monoclinic Ru4Hf3N7 in C2/m, No. 12 was studied in vdW-DF2 (remark: doubtful: it includes the strain energy of another functional's geometry), where its formation energy equals -0.42 eV per atom.